{"formula": "Al3B4", "sg": "Immm", "xc": "DFT (r2SCAN)", "crystal density [g/cm3]": 3.16, "atomisation energy per atom [eV per atom]": 5.02, "density of states at the Fermi level [per eV per atom]": 0.151}
{"formula": "Cl9Ge3Na2Tl", "sg": "P3c1", "xc": "DFT (r2SCAN)", "crystal density [g/cm3]": 3.05, "energy relative to competing phases [meV/atom]": 32, "atomisation energy per atom [eV per atom]": 3.08}